| compound | space group | case | theory | remark | specific surface energy [J/m2] |
|---|---|---|---|---|---|
| zinc-blende aluminum phosphide | F-43m | (110)-oriented surface, slab thickness = 15.5 Å | r2SCAN+D3(BJ) | doubtful: it includes the strain energy of another functional's geometry | 1.2 |
| sodium orthovanadate | I-42m | (100)-oriented surface, slab thickness = 10.0 Å | PET-OMAD-S+D3(BJ) (machine-learned potential) | - | 1.0 |
| half-Heusler MnPtSb | - | (110)-oriented surface, slab thickness = 6.6 Å | PBEsol | doubtful: it includes the strain energy of another functional's geometry | 1.4 |
| HgZnSSe | P3m1 | (11-20) surface, 8.1 Å film | optB88-vdW | doubtful: it includes the strain energy of another functional's geometry | 0.4 |